## As1 Ga2 P1 (F-43m, no. 216)
PET-OMat-S (machine-learned potential) results
formation energy per atom: -0.37 eV per atom

## Hg5 Mn1 Se2 Te4 (Cm, no. 8)
revTPSS results
remark: doubtful: it includes the strain energy of another functional's geometry
formation energy per atom: -0.13 eV per atom

## Be12 V1 (I4/mmm, no. 139)
PBEsol results
remark: doubtful: it includes the strain energy of another functional's geometry
formation energy per atom: -0.12 eV per atom

## Ga3AlSb4 (P3m1)
PET-MAD-S 1.6 (machine-learned potential) results
formation energy per atom: -0.23 eV per atom

## As1 In3 P1 Sb1 (Cm, no. 8)
PBEsol results
formation energy per atom: -0.14 eV per atom

## Fe1 Li2 P2 S6 (P312, no. 149)
PBE results
remark: doubtful: it includes the strain energy of another functional's geometry
formation energy per atom: -0.57 eV per atom

## Hf2 O8 Si1 Sn1 (I-4m2, no. 119)
MACE-MPA-0+D3(BJ) (machine-learned potential) results
formation energy per atom: -2.98 eV per atom

## Bi1 Sb1 Te3, 2D form
SCAN results
remark: doubtful: it includes the strain energy of another functional's geometry
formation energy per atom: -0.10 eV per atom

## Ge2 Se3 Sn1 (Immm, no. 71)
PBE results
formation energy per atom: -0.28 eV per atom

## silver antimony diselenide (AgSbSe2) (P3m1, no. 156)
AM05 results
formation energy per atom: 0.01 eV per atom
expt.: AgSbSe2 (Fm-3m): formation enthalpy = -91 kJ/mol (298 K, EMF)

## S5 Se1 Sn3 (P3m1, no. 156)
LDA results
formation energy per atom: -0.46 eV per atom

## In2GaNAs2 (P3m1)
PBE results
formation energy per atom: -0.04 eV per atom